Computed values

At the r2SCAN meta-GGA level, a Si dangling bond (backed by two Si and one O) near the interface of Al2O3 on Si(001) (0.6 Å into the Si from interface 1, the upper (001) face of Si against Al2O3, total charge 0, reaction: Si• + H2O → Si-OH + H) (remark: one path at one site in one model; the released atom ends up bonded, not free; an end point may not be fully relaxed; the path dips below its start; not checked against measurements) shows an initial-state energy on the reaction path, measured from the bare neutral dangling bond and isolated H₂O of -0.18 eV.